In2GaAlSb2AsP (space group No. 8)
functional: DFT (PBEsol)
polycrystalline longitudinal elastic wave velocity vl: 4.354 km/s
S-wave velocity of the polycrystalline material: 2.423 km/s
Debye temperature (elastic): 265.8 K

NbZrTa2Si2 (niobium zirconium tantalum silicide) (space group No. 42)
functional: PBEsol+DMFT
largest long-lived d-shell local moment in the paramagnetic state: 0.102 μ_B
largest equal-time local magnetic moment of any d shell: 1.737 μ_B
quasi-particle mass in units of the bare band mass: 1.031

B8 magnesium telluride, [1-100], [11-20] shear strain component = +1.5%
functional: BEEF-vdW
strain energy Es: 0.388 meV per atom
shear stress τ: 0.306 GPa

ZrPt2S2Se4 (space group No. 156), [11-20], [1-100] shear strain component = +4.5%
functional: vdW-DF2
remark: doubtful: the gap is so narrow that the bands may be crossed or inverted
calculated smallest direct gap: 0.515 eV

Cs2Na2TiTe4 (cesium sodium titanium telluride) (space group No. 21)
functional: HSE06 hybrid DFT
V/N: 44.1 Å3/atom

Pd5Ag2Cu (space group I4/mmm)
functional: DFT (PBEsol)
remark: doubtful
average DOS within approximately ±0.2 eV of the Fermi level: 0.716 states/eV per atom

Ti3Ge (titanium germanide) (space group No. 63)
functional: r2SCAN meta-GGA
average DOS within approximately ±0.2 eV of the Fermi level: 0.743 states/eV per atom

Zr2SnPtSe8 (space group P3m1), +3% biaxial strain in the (0001) plane
functional: r2SCAN+D3(BJ)
out-of-plane strain ε⊥ for the (0001) orientation: -2.631 %

Ba2CuO3 (barium copper oxide) (space group No. 71), ε_[001] = +0.5%, uniaxial
functional: PET-MAD-S 1.6 (machine-learned potential)
V/N: 17.0 Å3/atom

platinum disulphide (space group No. 186), -0.8% (0001) biaxial strain
functional: PBEsol on HSE06 bands + SOC
spherically averaged electron mobility μn (300 K): 520.0 cm2/V·s
electron mobility at 300 K averaged over directions in the strained plane: 551.7 cm2/V·s
electron mobility perpendicular to the strained plane at 300 K: 456.7 cm2/V·s
directionally averaged hole mobility at 300 K: 25.00 cm2/V·s
mean mobility of holes parallel to the strained plane at 300 K: 27.57 cm2/V·s
out-of-plane hole mobility at 300 K (normal to the strain plane): 19.86 cm2/V·s

TaPdGe (tantalum palladium germanide) (space group No. 187)
functional: WC
remark: doubtful: the cell isn't fully relaxed
V/N: 15.6 Å3/atom

NiCu3Ag2 intermetallic (space group No. 164)
functional: HSE06 hybrid DFT
calculated band gap Eg: 0.00 eV